Calculated properties

formula; symmetry; case; functional; remark; result
PtS2; P-3m1; two-dimensional crystal, number of layers: 1; r²SCAN+rVV10; doubtful; harmonic average of the effective mass of holes over crystal directions 0.757 m_e
InGaSeTe; R3m; -; LDA; -; "harmonic average of the effective mass of holes over crystal directions 0.104 m_e; Hill-averaged shear modulus GH 16.79 GPa; isotropic Young's modulus in the Voigt–Reuss–Hill (VRH) scheme 42.15 GPa; single-crystal elastic constant C11 77.68 GPa; single-crystal elastic constant C12 22.12 GPa"